Calculated properties

| Formula | Case | Method | Remark | 27Al isotropic hyperfine interaction at the main spin-bearing atom, charge state +1 [MHz] |
|---|---|---|---|---|
| O vacancy near the interface of amorphous Al<sub>2</sub>O<sub>3</sub> on single-layer MoS<sub>2</sub> | a-Al<sub>2</sub>O<sub>3</sub> side, 1.5 Å from interface 1, site with 3 Al nearest neighbors | HSE06+D3(BJ) | one site in one model; a charge may be bound only by the small cell; this method missed its lab check | 436.6 |